First-principles data

PbSi<sub>3</sub>C<sub>3</sub>Sn (Pm), biaxial ε<sub>∥</sub> = +2%, (001) plane | AM05 | mean atomic volume: 16.1 Å³ per atom
LaNi<sub>4</sub>Si (lanthanum nickel silicide) (Cmmm) | LDA | formation energy from the elements: -0.58 eV/atom
kesterite Cu<sub>2</sub>CdGeS<sub>4</sub> (I-4) | vdW-DF-cx (remark: doubtful: it includes the strain energy of another functional's geometry) | formation energy from the elements: -0.47 eV/atom
Zr2Sn (I4/mcm) | HISS | softest optical mode frequency at q = 0 (negative if unstable): 63.74 cm⁻¹